Calculations on Zr_{Al} in sapphire (alumina) (charge 0, spin 1/2, about C1 symmetry, nucleus: Al with 6 O at 1.84 to 1.97 Å, 3.57 Å from the atom with the most spin) with r²SCAN on HSE06 geometries (remark: the sign means little, as η is near 1) yield a ²⁷Al nuclear quadrupole coupling constant (NQCC) of 2.42 MHz.